{"compound": "Ca₅Ge₂As", "space_group": "I4/mcm", "method": "r2SCAN", "As 4p electron count per atom (filled states)": 4.9, "occupied As 4p band center relative to the valence band maximum [eV]": -2.46}
{"compound": "IrNi₅", "space_group": "C2/m", "method": "r2SCAN", "Ir-site Vzz [×10²¹ V/m²]": -2.39, "EFG asymmetry parameter η at the Ir site": 0.10, "unsigned quadrupole coupling constant (QCC) of Ir [MHz]": 47.1, "frequency of the uppermost Ir NQR line [MHz]": 23.6}
{"compound": "Cu2In2TeS3", "space_group": "C2", "method": "GW (G0W0 from r²SCAN)", "computed bandgap energy [eV]": 0.90}
{"compound": "GaIn₇O₁₂", "space_group": "C2/c", "system": "native Ga interstitial (Gaᵢ), growth conditions giving the lowest defect formation energy", "method": "r²SCAN with HSE06 band edges", "remark": "further charges may be stable", "E_form (EF at midgap) [eV]": -0.21}
{"compound": "ScPSe₃S", "space_group": "P-1", "system": "S vacancy (V_S), growth conditions giving the lowest defect formation energy", "method": "r²SCAN+rVV10 with HSE06 band edges", "remark": "further charges may be stable", "defect formation energy ΔHD,q (q = +1, EF = EV) [eV]": 0.68}
{"compound": "SiO₂(110) (I-42d)/LaBO₃(101) (Pnma)", "method": "r²SCAN+rVV10", "separation work [J/m^2]": 0.92, "potential step due to the interface dipole [eV]": 2.45}
{"compound": "Nb₃CuO₈", "space_group": "P2₁/c", "system": "Nb-on-Cu antisite (Nb_Cu)", "method": "r²SCAN with HSE06 band edges", "zero-phonon line for hole capture in charge state +3 [eV]": 1.07}
{"compound": "MnOF₂", "space_group": "P-1", "method": "r²SCAN+U+rVV10", "V/N [Å³ per atom]": 15.5}
{"compound": "ZrHfCa₂O₆", "space_group": "P2₁/c", "system": "La dopant on a Ca site (La_Ca), growth conditions giving the lowest defect formation energy", "method": "r²SCAN with HSE06 band edges", "remark": "further charges may be stable", "defect formation energy ΔHD,q (q = 0, EF = EV) [eV]": 0.83}
{"compound": "P-62m CaP(10-10) on R-3m GeSb2Te4(0001)", "method": "r²SCAN+rVV10 with HSE06 band edges", "remark": "this method missed its lab check", "valence band lineup (CaP measured from GeSb₂Te₄) [eV]": 0.19, "conduction band lineup (CaP measured from GeSb₂Te₄) [eV]": 1.09}
{"compound": "P4/mmm CoPt(101) on Pn-3m SiC2N4(111)", "method": "r²SCAN+rVV10", "remark": "this method failed a lab check: work of separation", "separation work [J/m^2]": 1.06}
{"compound": "YbMgNi4", "space_group": "F-43m", "method": "r2SCAN", "density of states at the Fermi level [per eV per atom]": 1.29, "unenhanced Sommerfeld coefficient γ [mJ/(mol K²)]": 18.24}
{"compound": "CrLiH₄", "space_group": "I4₁/amd", "method": "r²SCAN + SOC", "orbital moment of Cr for c-axis magnetisation [μB]": -0.008, "chromium orbital moment m_orb for S ∥ a [μB]": -0.011}
{"compound": "IrSc₂Si₃", "space_group": "Cm", "system": "recoil-free γ-ray resonance absorption by iridium-193", "method": "r2SCAN", "nuclear quadrupole splitting of Ir [mm/s]": -1.74, "Ir-site Vzz [×10²¹ V/m²]": -10.2, "EFG asymmetry parameter η at the Ir site": 0.84}
{"compound": "Mg3BiN", "space_group": "Pm-3m", "system": "interstitial Bi", "method": "r²SCAN with HSE06 band edges", "remark": "further charges may be stable", "transition level ε(3+/+) measured from the VBM [eV]": 0.14, "transition level ε(3+/+) measured down from the CBM [eV]": 1.12, "transition level ε(+/0) measured from the VBM [eV]": 0.38, "transition level ε(+/0) measured down from the CBM [eV]": 0.88, "transition level ε(0/-) measured from the VBM [eV]": 0.58, "transition level ε(0/-) measured down from the CBM [eV]": 0.68}
{"compound": "Pt₂Ni₃Fe₃", "space_group": "Pmmm", "method": "r²SCAN + SOC", "orbital moment of Pt for c-axis magnetisation [μB]": 0.092, "platinum orbital moment m_orb for S ∥ a [μB]": 0.086}
{"compound": "Cr₃Al₂CoS₈", "space_group": "R3m", "method": "r2SCAN", "AFM–PM transition temperature TN [K]": 157, "mean-field transition temperature TMF [K]": 260, "Curie-Weiss temperature θCW [K]": -37, "slowest magnon speed [km s⁻¹]": 5.9}
{"compound": "SnZn₂Ni₈", "space_group": "C2/m", "method": "r²SCAN + SOC", "MAE per unit volume [MJ/m³]": 0.38, "magnetic anisotropy energy (MAE) [meV per magnetic atom]": 0.038, "μ₀H_K [T]": 4.6, "magnetic hardness parameter √(K/(μ₀M_s²))": 3.34, "BH_max limit [kJ/m³]": 9}
{"compound": "ε-VO(PO4)", "space_group": "Cc", "method": "r2SCAN", "vibrational contribution to the entropy at 50 K [J/(mol K)]": 5.6}
{"compound": "PtPd₂RhBa₈", "space_group": "Cmmm", "method": "r2SCAN", "Pt-site Vzz [×10²¹ V/m²]": -9.10, "EFG asymmetry parameter η at the Pt site": 0.50}
{"compound": "Sn₂AlPt₂RhY₃", "space_group": "Amm2", "method": "r2SCAN", "Pt-site Vzz [×10²¹ V/m²]": 43.7, "EFG asymmetry parameter η at the Pt site": 0.27}
{"compound": "platinous nitrate", "space_group": "P2₁/c", "system": "for T = 300 K", "method": "r²SCAN+rVV10", "lattice thermal conductivity along the a axis [W/m·K]": 2.1, "b-axis lattice thermal conductivity [W/m·K]": 4.3, "lattice thermal conductivity along [001] [W/m·K]": 6.5}
{"compound": "PbAlIrO6", "space_group": "P-31c", "system": "193Ir Mössbauer spectrum", "method": "r2SCAN", "nuclear quadrupole splitting of Ir [mm/s]": 1.88, "Ir-site Vzz [×10²¹ V/m²]": 12.2, "EFG asymmetry parameter η at the Ir site": 0.00}
{"compound": "BeCd₃S₄", "space_group": "I-42m", "system": "Be diffusion via vacancies, ion charge: 2, path: the easiest that leads in all three directions", "method": "r²SCAN on a learned potential's paths", "migration energy for three-dimensional diffusion on the ion's own sublattice alone [eV]": 3.61}